First-principles data

NbFe₆Ge₄Si₂ (P6/mmm) was studied in PBE, where its energy of formation equals -0.28 eV/atom. the V-Rh-Ir compound VRh₃Ir₄ (P4/mmm) was studied in r²SCAN, where its energy of formation equals -0.25 eV/atom. Within r²SCAN, the calcium magnesium cadmium arsenide CaMgCdAs₂ (P3m1) is found to have an energy of formation of -0.95 eV/atom. lanthanum iodide (P6₃/m) was studied in PBEsol, where its energy of formation equals -1.54 eV/atom. In the lab, LaI3 (Cmcm) shows a formation enthalpy of -656.9 kJ/mol (298 K). the scandium chromium rhenium boride ScCrReB₆ (Pmma) was studied in PBE, where its energy of formation equals -0.47 eV/atom. Within PBE, the tantalum iridium boride Ta₂Ir₇B (C2/m) is found to have an energy of formation of -0.55 eV/atom. ThSbTe (P4/nmm) was studied in r²SCAN+rVV10, where its energy of formation equals -1.23 eV/atom. RbAuSeS (Cmmm) was studied in r²SCAN+rVV10, where its energy of formation equals -0.69 eV/atom. Within r²SCAN, the potassium niobium molybdenum oxide K₂Nb₂MoO₉ (Pm) is found to have an energy of formation of -2.55 eV/atom. Within rev-vdW-DF2, the platinum tin bromide PtSnBr₆ (R3) is found to have an energy of formation of -0.47 eV/atom. Within r²SCAN+rVV10, the actinium tin sulfide Ac₃SnS₃ (R32) is found to have an energy of formation of -2.02 eV/atom. lanthanum fluoride (P6₃/mmc) was studied in HSE06, where its energy of formation equals -4.33 eV/atom. Experimentally, LaF3 (P-3c1) has a formation enthalpy of -1699.5 kJ/mol, or -4.4036 eV/atom (298 K). Within r²SCAN+rVV10, LiTaOCl₄ (I4̄) is found to have an energy of formation of -2.06 eV/atom. Within r²SCAN, Zn₂NI (I4̄2d) is found to have an energy of formation of -0.32 eV/atom. EuSiH2 (Pnma) was studied in r²SCAN, where its energy of formation equals -0.48 eV/atom. Within r²SCAN, Ra2AgReO6 (Fm-3m) is found to have an energy of formation of -2.16 eV/atom. the nickel zinc telluride Ni₇Zn₂Te (P4/nmm) was studied in PBE, where its energy of formation equals -0.14 eV/atom. Within r²SCAN, the manganese iron silicide Mn₅FeSi₂ (P4/mmm) is found to have an energy of formation of -0.22 eV/atom. Ba2Pt10Ag2Hg5 (C2) was studied in r²SCAN, where its energy of formation equals -0.36 eV/atom. the erbium rhodium silicide ErRhSi (Pnma) was studied in r²SCAN, where its energy of formation equals -1.15 eV/atom. CH3SI (P21) was studied in r²SCAN+D4, where its energy of formation equals -0.08 eV/atom. AlMoSCl₄ (P4/n) was studied in r²SCAN+U+rVV10, where its energy of formation equals -1.15 eV/atom. the cesium iron chloride Cs₃Fe₂Cl₉ (P3̄m1) was studied in r²SCAN+rVV10, where its energy of formation equals -1.75 eV/atom. Within r²SCAN, the calcium cadmium phosphide CaCd₂P₂ (P3̄m1) is found to have an energy of formation of -0.72 eV/atom.